Compound	Symmetry	System	experiment	Functional	Remark	Result
(010) Al2Mg15Ba2 surface	C2/m, monoclinic	-	-	r²SCAN+rVV10	-	γ_surf 0.82 J/m²
ScTe (scandium monotelluride)	Fm-3m, cubic	-	-	r²SCAN+rVV10	-	theoretical band-gap energy 0.00 eV
HNO3XeF2	Pnma, orthorhombic	-	-	r²SCAN+D4	-	enthalpy of formation -0.55 eV atom⁻¹
FeCo3B4	Pm	-	-	DFT-PBEsol	-	average volume per atom 7.6 Å³ per atom
AlSiO3	P-31m, trigonal	-	-	hybrid DFT (HSE06)	-	theoretical minimum direct energy gap 7.25 eV
NiCo3As3S5	R3	-	-	DFT (r2SCAN)	-	shear modulus 83 GPa; modulus of elasticity in tension 203 GPa
HgNi7C32O32	R3	-	-	DD-r²SCANH with spin-orbit coupling	-	theoretical band-gap energy 6.03 eV
Cr7Ba8SbF40	P1, triclinic	gap: own, wavelength: 589, thickness: 500	-	r²SCAN+U with independent particles and r²SCAN+U's gap, where absorption reaches 1 per μm	by direct transitions alone, 0.18 eV above the indirect gap	photon energy at α = 1 × 10⁴ cm⁻¹ 3.72 eV
(01-15) ordered Hf0.25Ti0.75N surface	R-3m, rhombohedral	-	-	DFT (r2SCAN)	-	γ_surf 1.90 J/m²
Ga2Hf3Sb	Pbcm, orthorhombic	-	-	DFT (r2SCAN)	-	B_0 129 GPa
CdHg2S3	Cc, monoclinic	-	-	evGW0 from r²SCAN	-	minimum direct band gap (evGW0) 0.92 eV
CrBi7Sb24S48	P1, triclinic	-	-	hybrid DFT (HSE06)	-	theoretical band-gap energy 1.43 eV
(10-1) MoHf7O16 surface	P1, triclinic	-	-	DFT (r2SCAN)	may be polar	γ_surf 1.41 J/m²
MgTi11O20	Cm	-	-	r²SCAN+U	-	B_0 175 GPa
CdCu2GeTeSe3	Cm, monoclinic	-	-	hybrid DFT (HSE06)	-	net spin moment 0.00 μB/atom
wurtzstannite CZGeS	-	-	density 4.35 g/cm³ (orthorhombic wurtz-stannite, calculated from X-ray cell)	DFT (r2SCAN)	-	D_calc 4.40 g/cm^3; energy relative to the most stable decomposition products 6 meV atom⁻¹; energy of cohesion 3.67 eV atom⁻¹
La2Al4O9	Pbam	(201) surface	-	HSE06, as a correction to r²SCAN	the crystal distorts in a learned potential	HSE06 electron affinity 1.70 eV; HSE06 E_vac − E_VBM at the most stable surface 7.03 eV
Mg4CsP3	R-3m, rhombohedral	-	-	r²SCAN+rVV10	-	net spin moment 0.00 μB/atom
InZn2CuSe4	I-4, tetragonal	-	-	r²SCAN+rVV10	-	net spin moment 0.00 μB/atom
RuIn15Ga16Sb32	C2	-	-	r²SCAN+rVV10	-	enthalpy of formation -0.16 eV atom⁻¹
Mo17CoN36	R3m, rhombohedral	-	-	DFT (r2SCAN)	the magnetic order is undecided	net spin moment 0.00 μB/atom
InAsO3	R3m, rhombohedral	-	-	DFT (r2SCAN)	-	average volume per atom 15.6 Å³ per atom
(11-2) Al4Ag5 surface	P-1, triclinic	-	-	DFT (r2SCAN)	-	γ_surf 0.91 J/m²
YLa3O6	R-3, rhombohedral	-	-	G₀W₀@r²SCAN	-	theoretical minimum direct gap minus fundamental gap from G0W0, excluding exciton binding 0.03 eV